{"formula": "4H-SiC", "sg": "P63mc", "case": "V on C's site, 4H polytype, quasi-cubic (k) C site, charge +3, V relaxed off the site, like an interstitial beside a vacancy, no free-carrier scattering, 1e20 defects/cm³, 300 K, relaxation-time approximation", "xc": "PBEsol (partly with r2SCAN force constants) + T-matrix and Boltzmann transport", "remark": "the same calculation in r2SCAN missed its lab check on dopants that give free carriers; the defect's scattering is probably a little low; from a small supercell, whose images affect the defect strongly", "frequency below which phonons carry 50% of the heat [THz]": 2.0, "phonon mean free path at 50% cumulative thermal conductivity [nm]": 1700}